DFT (PBEsol) predicts that SnSb2As (Pmm2) has a calculated band gap of 0.00 eV.
HSE06 hybrid DFT predicts that W₃Ti (No. 25) (lattice fixed to that of W₃Mo) has a calculated band gap of 0.00 eV.